Task: estimate the r²SCAN result for K2Ge2Si2O7 in P-3m1.
Answer: volume 14.8 Å³ per atom

Task: estimate the r2SCAN+rVV10 result for BiLaTe₂ in R3̄m, no. 166.
Answer: largest atomic moment 0.97 μB, magnetisation 0.16 T, size of the spin polarisation at Fermi level 100 % and lead of parallel spins over the best other order 6.5 meV per magnetic atom

Task: estimate the r²SCAN result for Ta2V3Ga in Cmcm.
Answer: volume 14.9 Å³ per atom

Q: What does GGA-PBEsol give for NiAs-type NbS in P63/mmc?
A: The ratio of the highest to the lowest resistivity by direction is 1.05, the phonon-limited resistivity at 300 K along the best direction is 33.46 μΩ cm and the resistivity at 300 K of a square wire 8 nm wide is 42.4 μΩ cm.

Task: estimate the r2SCAN+rVV10 result for Cu3Ga4Al in P4/mmm.
Answer: density 7.12 g/cm³, energy above competing phases 30 meV/atom, cohesive energy 3.64 eV/atom and states at Fermi level 0.27 per eV per atom

Q: What does r2SCAN+rVV10 give for Cu₃KSe₂ in C2/m, no. 12?
A: The mean electron mass is 0.22 electron masses.

Q: What does r²SCAN give for GaInMg₅ in C2/m, no. 12?
A: The volume is 21.5 Å³ per atom.

Q: What does r2SCAN+rVV10 give for AuLiSe in Fddd, no. 70?
A: The volume is 21.0 Å³ per atom.

Q: What does r2SCAN, of the electrons alone, at long wavelengths give for Zn₃Li₄Na₃Cl₁₃ in P6₃, no. 173?
A: The refractive index is 1.590 and the birefringence is 0.014.

Task: estimate the HSE result for HfLi₂N₂ in P3̄m1, no. 164.
Answer: calculated least direct gap 3.83 eV

Q: What does a learned potential, at 300 K with vibrations, on a structure that the potential relaxed and DFT didn't give for Cd₁₄Cu₃La₂ in R3̄m, no. 166?
A: The volume at 300 K with vibrations by a learned potential is 20.85 Å³ per atom.

Task: estimate the a learned potential, at 300 K with vibrations, on a structure that the potential relaxed and DFT didn't result for Li4ZnP2 in R-3m.
Answer: volume at 300 K with vibrations by a learned potential 14.58 Å³ per atom

Q: What does r²SCAN give for SnGaZnNi₃ in P6̄m2, no. 187?
A: The energy of formation is -0.26 eV per atom.

Task: estimate the r²SCAN result for Mg6GaAl2 in P-62m.
Answer: density 2.48 g/cm³, energy above competing phases 20 meV/atom, cohesive energy 2.30 eV/atom and states at Fermi level 0.34 per eV per atom

Q: What does r²SCAN give for Sc2Zr4Ir3Al in P4/mbm?
A: The highest vibration at Γ, without the longitudinal shift is 408 cm⁻¹, the lowest optical vibration is 45 cm⁻¹ and the frequency of Sc in step with its own copies is 161 cm⁻¹.

Task: estimate the r2SCAN+rVV10 result for Hg2HfCl6 in I-4.
Answer: density 4.64 g/cm³, energy above competing phases 69 meV/atom and cohesive energy 3.25 eV/atom

Task: estimate the HSE result for Sn5O2(PO4)2 in C2.
Answer: calculated band gap 2.47 eV

Task: estimate the r²SCAN result for MgRh4Ir4 in P-3m1.
Answer: energy above competing phases 3 meV/atom and states at Fermi level 0.83 per eV per atom

Q: What does r²SCAN give for TlC₄N₃ in P1̄, no. 2?
A: The electronic permittivity is 3.04, the lowest optical vibration at Γ is 19 cm⁻¹ and the highest vibration at Γ, with the longitudinal shift is 2289 cm⁻¹.

Q: What does linear response in PBEsol give for KTl2 in Imma?
A: The electron-phonon coupling λ is 0.97.

Task: estimate the GGA-PBEsol result for AlNaSiS₄ in I4̄, no. 82.
Answer: calculated least direct gap 3.56 eV

Q: What does r²SCAN give for Hf₃Ac₂O₉ in C2/m, no. 12?
A: The energy of formation is -3.76 eV per atom.

Task: estimate the r²SCAN result for Sn₅Ti₃Sr in P6/mmm, no. 191.
Answer: highest vibration at Γ, without the longitudinal shift 275 cm⁻¹, lowest optical vibration 58 cm⁻¹ and frequency of Sr in step with its own copies 79 cm⁻¹

Q: What does r²SCAN give for ZnTi(BO3)2 in R-3?
A: The density is 4.21 g/cm³ and the cohesive energy is 6.16 eV/atom.